DFT results

[PET-OMat-S (machine-learned potential)] Li2ZnSiS2Te2 in C2: Voigt–Reuss–Hill shear modulus = 18.77 GPa, Hill-averaged Young's modulus = 48.05 GPa, Voigt-Reuss-Hill Poisson ratio ν_VRH = 0.280, polycrystalline longitudinal sound velocity = 4.066 km/s, polycrystalline shear wave velocity = 2.247 km/s, θ_D from elastic constants = 259.0 K
[HLE17] KRhS2 in P-3m1, trigonal: electron effective mass m* = 0.60 mₑ